hybrid DFT (HSE06) gives MgCdCu3Si (space group P63mc) (remark: doubtful: it includes the strain energy of another functional's geometry) an energy of mixing ΔE_mix (reference states: Mg2Cu3Si and Cd2Cu3Si, both in space group P63/mmc) of -11.18 meV per atom.